compound	space group	system	theory	remark	result
InSbSe2	R-3m	Br substituting for Se, 1 in 14	r²SCAN+D4+SOC	-	calculated E<sub>LUMO</sub> − E<sub>HOMO</sub> 0.000 eV
SnSb<sub>2</sub>Te<sub>4</sub>	R-3m	Pt<sub>Sn</sub> defect, 1 in 4	optB86b-vdW	-	calculated E<sub>LUMO</sub> − E<sub>HOMO</sub> 0.000 eV
Y<sub>2</sub>V<sub>2</sub>O<sub>7</sub>	C2/m	N<sub>O</sub> defect (site 3 of 3), 1 in 21	HSE	-	calculated E<sub>LUMO</sub> − E<sub>HOMO</sub> 1.411 eV; M<sub>tot</sub> per cell 5 μB; largest single-site spin moment (m<sub>max</sub>) 1.147 μB
NbAs	I4<sub>1</sub>md	Pt<sub>As</sub> defect, 1 in 18	HSE	-	calculated E<sub>LUMO</sub> − E<sub>HOMO</sub> 0.000 eV
CsVP<sub>2</sub>S<sub>7</sub>	C2	-	GGA-PBEsol	-	calculated E<sub>LUMO</sub> − E<sub>HOMO</sub> 0.000 eV
CdSnSiO<sub>5</sub>	C2/c	neutral Va<sub>Si</sub> defect, 48-atom cell	r²SCAN+rVV10	-	calculated E<sub>LUMO</sub> − E<sub>HOMO</sub> 0.221 eV
antiperovskite Ba<sub>3</sub>SnO	-	P<sub>O</sub> defect, 1 in 8	r²SCAN	-	calculated E<sub>LUMO</sub> − E<sub>HOMO</sub> 0.000 eV
Y<sub>2</sub>Sc<sub>2</sub>GaN<sub>5</sub>	R3m	Mn<sub>Sc</sub> defect (site 2 of 2), 1 in 6	HSE	-	calculated E<sub>LUMO</sub> − E<sub>HOMO</sub> 1.269 eV; M<sub>tot</sub> per cell 4 μB; largest single-site spin moment (m<sub>max</sub>) 3.745 μB
Cs<sub>4</sub>CdZnPb<sub>2</sub>	C2/m	-	LDA	-	calculated E<sub>LUMO</sub> − E<sub>HOMO</sub> 0.170 eV; calculated max. energy gap near E<sub>F</sub> 0.432 eV
Cd<sub>2</sub>AlBiO<sub>6</sub>	R3	-	HSE	-	calculated E<sub>LUMO</sub> − E<sub>HOMO</sub> 2.167 eV
fergusonite GdNbO<sub>4</sub>	-	Re<sub>Nb</sub> defect, 12.5% Re	HSE	-	calculated E<sub>LUMO</sub> − E<sub>HOMO</sub> 2.466 eV; M<sub>tot</sub> per cell 58 μB; largest single-site spin moment (m<sub>max</sub>) 6.946 μB
Mn<sub>2</sub>CoAl	F-43m	-	SCAN	-	calculated E<sub>LUMO</sub> − E<sub>HOMO</sub> 0.000 eV
Al<sub>7</sub>P<sub>6</sub>As	Imm2	neutral Al<sub>P</sub> defect (site 2 of 3), 28-atom cell	GGA-PBEsol	doubtful: the moment doesn't fit the electron count, so bands are partly filled on this k-mesh	calculated E<sub>LUMO</sub> − E<sub>HOMO</sub> 0.000 eV
wurtzite CdSe	P6<sub>3</sub>mc	Sn<sub>Se</sub> defect, 1 in 18	LDA	doubtful: the moment doesn't fit the electron count, so bands are partly filled on this k-mesh	calculated E<sub>LUMO</sub> − E<sub>HOMO</sub> 0.000 eV
AgIn<sub>3</sub>Sb<sub>2</sub>Te<sub>2</sub>	P-4m2	Bi<sub>Te</sub> defect, 25% Bi	HSE	-	calculated E<sub>LUMO</sub> − E<sub>HOMO</sub> 0.000 eV
MgCdZn2Te4	P3m1	Bi substituting for Te (next to 4 Zn), 1 in 16	HSE	-	calculated E<sub>LUMO</sub> − E<sub>HOMO</sub> 0.000 eV
gamma-InSe	R3m	Au substituting for In (site 2 of 2), 12.5% Au	HSE	-	calculated E<sub>LUMO</sub> − E<sub>HOMO</sub> 0.485 eV
Ni<sub>5</sub>SiSe<sub>2</sub>	-	2D form	HSE12	-	calculated E<sub>LUMO</sub> − E<sub>HOMO</sub> 0.000 eV
In<sub>3</sub>Ga<sub>4</sub>AsSb<sub>6</sub>	Cm	neutral In<sub>Sb</sub> defect (site 1 of 6), 42-atom cell	HISS	doubtful: the moment doesn't fit the electron count, so bands are partly filled on this k-mesh	calculated E<sub>LUMO</sub> − E<sub>HOMO</sub> 0.000 eV; M<sub>tot</sub> per cell 1 μB; largest single-site spin moment (m<sub>max</sub>) 0.090 μB
In6N2PAs3	P1	neutral P-on-As antisite (site 2 of 3), 24-atom cell	HSE	-	calculated E<sub>LUMO</sub> − E<sub>HOMO</sub> 0.048 eV
chalcopyrite ZnGeAs<sub>2</sub>	-	Pd<sub>Zn</sub> defect, 12.5% Pd	WC	-	calculated E<sub>LUMO</sub> − E<sub>HOMO</sub> 0.000 eV
In6GaNAs6	P1	neutral As vacancy (site 5 of 6), 42-atom cell	HSE	-	calculated E<sub>LUMO</sub> − E<sub>HOMO</sub> 0.000 eV
Nb<sub>2</sub>FePtSn<sub>2</sub>	I-42d	neutral Nb<sub>Fe</sub> defect, 24-atom cell	GGA-PBEsol	doubtful: the moment doesn't fit the electron count, so bands are partly filled on this k-mesh	calculated E<sub>LUMO</sub> − E<sub>HOMO</sub> 0.000 eV
MgPtO3	R3c	Cu substituting for Mg, 1 in 8	HSE	-	calculated E<sub>LUMO</sub> − E<sub>HOMO</sub> 2.341 eV; M<sub>tot</sub> per cell 1 μB; largest single-site spin moment (m<sub>max</sub>) 0.792 μB